Calculated properties

| Compound | Symmetry | Case | Method | Remark | Result |
|---|---|---|---|---|---|
| AlHgAsSe | R3m, No. 160 | - | SevenNet-0+D3(BJ) (machine-learned potential) | without LO-TO splitting | highest-frequency Γ mode without LO–TO splitting 319 1/cm |
| Al₃In₃N₅Sb | Cm, No. 8 | - | PET-OMAD-S (machine-learned potential) | - | mean atomic volume 14.9 Å³/atom |
| CoC₂N₂S₂ | C2/m, No. 12 | under 2 GPa | optB88-vdW+U | - | net magnetization 0.43 μB/atom |
| Al₃CuNbTa | R3m, No. 160 | - | GGA-PBEsol | - | formation energy from the elements -0.39 eV atom⁻¹ |
| Hf₂BC | Amm2, No. 38 | - | GGA-PBEsol | - | polycrystalline transverse sound velocity 3.502 km/s; elastic-constant Debye temperature TD 504.2 K |
| BeHg3S2Se2 | Fmm2 | +1% biaxial strain in the (001) plane | HSE | - | computed energy band gap 1.05 eV |
| AlCuPt₂ | P4mm, No. 99 | - | r²SCAN | - | mean atomic volume 14.2 Å³/atom |
| ordered ZrTeS₀.₂₅Se₀.₇₅ | Cm, No. 8 | - | rVV10 | - | density of states within about 0.4 eV of the Fermi energy 0.249 states/eV per atom; shear modulus (VRH average) 18.64 GPa; Young's modulus (Voigt–Reuss–Hill average) 46.28 GPa; νH 0.241; polycrystalline longitudinal sound velocity 3.151 km/s; polycrystalline transverse sound velocity 1.839 km/s |